First-principles data

| Formula | Symmetry | Case | Functional | Calculated band gap [eV] |
|---|---|---|---|---|
| Al4CO4 | Cmc21 | +2.25% uniaxial strain along [001] | DFT-r2SCAN | 4.22 |
| LaYGeSe | R3m | - | HISS | 0.00 |
| WOF3 | Cmcm | +1.6% equibiaxial strain in (100) | HISS+SOC | 0.00 |
| Ba2InGaO5 | Ima2 | - | rMS-RPBEl | 1.66 |
| KNaMg2Bi2 | P4mm | - | DFT-HSE06 | 0.69 |
| Ba4Ge3O10 | I4/mmm | -0.75% strain applied along the [110] axis | LC-ωPBE | 7.62 |
| TiSe2Cl2 | P-1 | constrained to the ZrSe2Cl2 lattice | HISS+SOC | 2.19 |
| Pb3GeO | Imma | - | DFT-PBEsol | 0.00 |